gaseous MoCl(NCMe), name: (acetonitrile)chloromolybdenum / ωB97M-V//ωB97X-D3(BJ) (remark: not checked against measurements; a ground state's spin is unsure; the ion may have a lower form) / adiabatic EA (anion rearranges during geometry optimization) 1.50 eV
gaseous Cr(CO)5(N2), name: pentacarbonyl(dinitrogen)chromium / B2GP-PLYP-D3(BJ)//ωB97X-D3(BJ) (remark: not checked against measurements; spin-contaminated) / adiabatic electron affinity for forming the anion as weakly bound fragments 0.71 eV / vertical detachment energy of the anion (weakly bound fragments) 2.05 eV
gaseous AgCl, name: silver monochloride / B2GP-PLYP-D3(BJ)//ωB97X-D3(BJ) (remark: this method's mean absolute error is over its lab check's limit) / adiabatic electron affinity EA_ad 1.53 eV
gaseous BF(OH2), name: aquafluoroboron / CCSD(T)//ωB97X-D3(BJ) (remark: not checked against measurements; the neutral has a lower form; this method's vertical and adiabatic electronic energies are in an impossible order, so at least one is poor) / adiabatic electron affinity for forming the anion as weakly bound fragments 2.24 eV
gaseous Mo(NCMe), name: (acetonitrile)molybdenum / B2GP-PLYP-D3(BJ)//ωB97X-D3(BJ) (remark: not checked against measurements; a ground state's spin is unsure; the ion may have a lower form) / adiabatic electron affinity EA_ad 0.59 eV
gaseous HfH, name: hafnium monohydride / CCSD(T)//ωB97X-D3(BJ) / adiabatic electron affinity EA_ad 0.31 eV
gaseous BCl2(OSiMe3), name: dichloro(trimethylsiloxy)borane / CCSD(T)//ωB97X-D3(BJ) (remark: not checked against measurements; the ion is at best metastable; a dipole-bound anion wouldn't show in this basis) / adiabatic electron affinity EA_ad -0.19 eV
gaseous WEt4, name: tetraethyltungsten / ωB97M-V//ωB97X-D3(BJ) (remark: not checked against measurements) / adiabatic EA (anion rearranges during geometry optimization) 0.12 eV
gaseous WOCl3(NCMe), name: (acetonitrile)trichlorooxotungsten / ωB97M-V//ωB97X-D3(BJ) (remark: not checked against measurements) / adiabatic EA (anion rearranges during geometry optimization) 2.53 eV